formula  symmetry  case  functional  remark  effective energy of formation of the defect at low temperature, stoichiometric crystal [eV]
intermetallic Al2Lu  Fd-3m, #227  Va_{Al} defect  r2SCAN + dilute-defect thermodynamics  not checked against measurements  1.71
titanium disilicide (TiSi2)  Cmcm, #63  Va_{Si} defect, the 4c Si site whose nearest neighbor is Si at 2.38 Å  RPBE + dilute-defect thermodynamics  not checked against measurements  0.79
intermetallic Pd2Al3  P-3m1, #164  Pd_{Al} defect, the 1a Al site  RPBE + dilute-defect thermodynamics  not checked against measurements  2.53
trimolybdenum silicide (Mo3Si)  Pm-3n, #223  Mo_{i} defect, having pushed one Si off its site  PBEsol + dilute-defect thermodynamics  not checked against measurements  7.90